{"formula": "Cl* adlayer on Al/Cu-terminated θ-CuAl2(101)", "case": "1.41 nm² cell", "xc": "RPBE//rev-vdW-DF2", "remark": "not checked against measurements", "E_f per adsorbate at 0.7 nm⁻² (average, referenced to Cl2(g)) [eV]": -2.13, "E_f per adsorbate at 2.8 nm⁻² (average, referenced to Cl2(g)) [eV]": -2.10, "E_f per adsorbate at 4.3 nm⁻² (average, referenced to Cl2(g)) [eV]": -2.08, "E_f per adsorbate at 5.7 nm⁻² (average, referenced to Cl2(g)) [eV]": -1.98}
{"formula": "C5H5 adsorbate layer on Ti5Si3(0001) terminated by both Si and Ti", "case": "1.44 nm² cell", "xc": "RPBE//rev-vdW-DF2", "remark": "not checked against measurements; the surface itself rearranges; the program warned about an electronic state", "E_f per adsorbate at 2.8 nm⁻² (average, referenced to CH4(g) and H2(g)) [eV]": 6.17}
{"formula": "an adlayer of CH on Al/Cu-terminated η2-CuAl(001) (axes b < c < a)", "case": "1.23 nm² cell", "xc": "r²SCAN+rVV10//rev-vdW-DF2", "remark": "not checked against measurements; the surface itself rearranges; at best metastable in rev-vdW-DF2; lies above a mixture of thinner and denser layers in rev-vdW-DF2", "E_f per adsorbate at 10.6 nm⁻² (average, referenced to CH4(g) and H2(g)) [eV]": 2.02}
{"formula": "I/D0_23-ZrAl3(110) (Al-terminated), with I as atoms", "case": "1.47 nm² cell", "xc": "optB88-vdW//rev-vdW-DF2", "remark": "not checked against measurements", "E_f per adsorbate at 0.7 nm⁻² (average, referenced to I2(g)) [eV]": -2.00, "E_f per adsorbate at 2.0 nm⁻² (average, referenced to I2(g)) [eV]": -2.01, "E_f per adsorbate at 2.7 nm⁻² (average, referenced to I2(g)) [eV]": -1.92, "E_f per adsorbate at 4.1 nm⁻² (average, referenced to I2(g)) [eV]": -1.84, "E_f per adsorbate at 4.8 nm⁻² (average, referenced to I2(g)) [eV]": -1.78, "E_f per adsorbate at 5.4 nm⁻² (average, referenced to I2(g)) [eV]": -1.70}
{"formula": "adlayer of HfCp on Hf/N-terminated HfN(100)", "case": "1.54 nm² cell", "xc": "RPBE//rev-vdW-DF2", "remark": "not checked against measurements", "adlayer formation energy per adsorbate at 0.6/nm², with bulk Hf, gaseous CH4 and gaseous H2 as reference states [eV]": 6.28, "adlayer formation energy per adsorbate at 2.6/nm², with bulk Hf, gaseous CH4 and gaseous H2 as reference states [eV]": 5.55, "adlayer formation energy per adsorbate at 3.9/nm², with bulk Hf, gaseous CH4 and gaseous H2 as reference states [eV]": 6.05, "adlayer formation energy per adsorbate at 4.5/nm², with bulk Hf, gaseous CH4 and gaseous H2 as reference states [eV]": 6.42, "adlayer formation energy per adsorbate at 5.2/nm², with bulk Hf, gaseous CH4 and gaseous H2 as reference states [eV]": 6.80}
{"formula": "adlayer of atomic Ni on Ni/Si-terminated NiSi(010) (axes b < a < c)", "case": "1.16 nm² cell", "xc": "rev-vdW-DF2", "remark": "not checked against measurements; the surface itself rearranges; lies above a mixture of thinner and denser layers in rev-vdW-DF2; may be far too high, as forms that rebuild the surface were set aside", "mean formation energy per adsorbate at 13.9 per nm², against Ni(s) [eV]": -0.07}
{"formula": "acac/Pt(111)", "case": "1.29 nm² cell, acac: acetylacetonate", "xc": "RPBE//rev-vdW-DF2", "remark": "not checked against measurements; at best metastable in rev-vdW-DF2", "Ē_f per adsorbate (θ = 6.2 nm⁻², zero of energy: CH4(g), H2O(g), H2(g)) [eV]": 8.55}
{"formula": "an adlayer of CH2CHCH2 on Al-terminated Ni2Al3(10-11)", "case": "1.21 nm² cell", "xc": "rev-vdW-DF2", "remark": "not checked against measurements", "E_f per adsorbate at 6.6 nm⁻² (average, referenced to CH4(g) and H2(g)) [eV]": 2.88, "E_f per adsorbate at 7.4 nm⁻² (average, referenced to CH4(g) and H2(g)) [eV]": 3.05}
{"formula": "MeCp overlayer on Rh(100)", "case": "1.82 nm² cell", "xc": "r²SCAN+rVV10//rev-vdW-DF2", "remark": "not checked against measurements; a forced packing, past saturation", "E_f per adsorbate at 3.3 nm⁻² (average, referenced to CH4(g) and H2(g)) [eV]": 5.00}
{"formula": "an adlayer of atomic H on Ir(100)", "case": "1.19 nm² cell", "xc": "rev-vdW-DF2", "E_f per adsorbate at 15.9 nm⁻² (average, referenced to H2(g)) [eV]": -0.63, "E_f per adsorbate at 21.0 nm⁻² (average, referenced to H2(g)) [eV]": -0.56, "E_f per adsorbate at 23.5 nm⁻² (average, referenced to H2(g)) [eV]": -0.52}
{"formula": "Ru adlayer on the mixed Al/Ru-terminated RuAl(110) surface", "case": "1.01 nm² cell", "xc": "rev-vdW-DF2", "remark": "not checked against measurements; lies above a mixture of thinner and denser layers in rev-vdW-DF2; the program warned about an electronic state", "mean formation energy per adsorbate at 5.9 per nm², against Ru(s) [eV]": 1.01, "mean formation energy per adsorbate at 7.9 per nm², against Ru(s) [eV]": 0.87}